Computed values

When AcCoF6 (space group C2/m) is calculated with r2SCAN+U, the net spin moment is 0.00 μ_B/atom.